Relaxed structures from a DFT study of one Br atom on free-standing graphene with a six-atom hole (one ring)

They can include metastable forms, forms that only their symmetry keeps from distorting, and reference structures, such as a clean host or a free molecule. Many lattices were held, and may come from another functional. Learned potentials proposed many of the starting structures, and made any amorphous part.

A sheet (1 Br and 66 C atoms, net moment 1 μB), relaxed in r2SCAN+rVV10:
67
Lattice="14.7365 0 0 -7.3683 12.7622 0 0 0 14" pbc="T T F"
C 3.697 0.709 6.517
C 6.159 0.702 6.549
C 4.933 1.417 6.528
C 2.547 1.46 6.516
C 2.47 2.83 6.526
C 4.927 2.831 6.526
C 3.704 3.542 6.524
C 6.159 3.54 6.539
C 3.697 4.961 6.532
C 6.156 4.953 6.533
C 2.47 5.672 6.547
C 4.924 5.665 6.529
C 7.381 5.657 6.539
C 4.919 7.078 6.533
C 7.379 7.078 6.527
C 9.839 7.076 6.548
C 3.69 7.785 6.549
C 6.152 7.782 6.526
C 8.606 7.78 6.529
C -3.667 9.208 6.536
C 6.151 9.207 6.529
C 8.602 9.204 6.519
C 7.377 9.825 6.518
C -4.9 9.922 6.52
C -2.446 9.919 6.544
C -4.826 11.294 6.513
C -2.441 11.333 6.536
C -3.675 12.044 6.519
C 8.609 0.7 6.615
C 7.385 1.409 6.573
C 7.383 2.831 6.568
C 0.013 2.936 6.614
C 8.607 3.538 6.595
C 1.235 3.552 6.563
C -1.218 4.969 6.635
C 1.239 4.972 6.57
C 8.607 4.951 6.567
C 11.065 4.955 6.613
C -2.449 5.671 6.615
C 0.009 5.671 6.589
C 9.839 5.661 6.573
C -2.448 7.084 6.578
C 0.008 7.091 6.572
C 2.466 7.084 6.552
C -3.673 7.788 6.553
C -1.217 7.796 6.571
C 1.233 7.795 6.562
C -1.215 9.209 6.561
C 1.231 9.208 6.573
C 3.681 9.202 6.573
C 0.008 9.917 6.572
C 2.46 9.917 6.592
C 4.909 9.915 6.567
C 0.008 11.339 6.579
C 2.455 11.331 6.638
C 4.832 11.282 6.618
C -1.214 12.048 6.554
C 1.231 12.046 6.616
C 9.839 1.414 6.677
C 9.837 2.828 6.658
C -1.212 3.548 6.699
C 11.063 3.533 6.676
C 3.689 12.037 6.702
C 11.066 0.706 6.792
C 12.289 2.824 6.79
C 12.244 1.438 6.955
Br 13.823 0.527 7.487

A sheet (1 Br and 66 C atoms, net moment 1 μB), relaxed in r2SCAN+rVV10:
67
Lattice="14.7365 0 0 -7.3683 12.7622 0 0 0 14" pbc="T T F"
C 3.691 0.722 0.002
C 6.148 0.712 0.002
C 8.593 0.706 0.001
C 11.059 0.708 0.001
C 4.924 1.431 0.002
C 7.372 1.419 0.002
C 9.823 1.416 0.001
C 12.272 1.369 0.001
C 2.538 1.469 0.002
C 2.468 2.84 0.002
C 4.921 2.845 0.002
C 7.374 2.843 0.002
C 9.83 2.828 0.001
C 12.293 2.773 0.001
C 0.014 2.925 0.002
C -1.22 3.524 0.002
C 8.599 3.549 0.001
C 11.063 3.518 0.001
C 1.232 3.552 0.002
C 3.699 3.554 0.002
C 6.152 3.555 0.002
C -1.23 4.956 0.002
C 1.227 4.974 0.002
C 3.688 4.973 0.002
C 6.147 4.97 0.002
C 8.594 4.965 0.001
C 11.053 4.953 0.001
C -2.463 5.667 0.001
C -0.006 5.667 0.002
C 2.458 5.679 0.002
C 4.912 5.68 0.001
C 7.37 5.677 0.001
C 9.825 5.676 0.001
C -2.468 7.087 0.001
C -0.01 7.09 0.001
C 2.451 7.091 0.001
C 4.906 7.094 0.001
C 7.361 7.103 0.001
C 9.813 7.101 0.001
C -3.694 7.801 0.001
C -1.236 7.798 0.001
C 1.215 7.797 0.001
C 3.675 7.796 0.001
C 6.135 7.804 0.001
C 8.576 7.827 0.001
C -3.694 9.224 0.001
C -1.236 9.213 0.002
C 1.21 9.21 0.001
C 3.664 9.215 0.001
C 6.14 9.228 0.001
C 8.545 9.264 0.001
C -4.93 9.949 0.001
C -2.466 9.928 0.002
C -0.012 9.921 0.002
C 2.44 9.92 0.001
C 4.889 9.923 0.001
C 7.318 9.948 0.001
C -4.831 11.317 0.001
C -2.45 11.342 0.002
C -0.005 11.344 0.002
C 2.441 11.333 0.001
C 4.84 11.306 0.001
C 3.667 12.04 0.001
C -3.679 12.059 0.002
C -1.224 12.057 0.002
C 1.218 12.052 0.001
Br 6.489 12.258 0.001
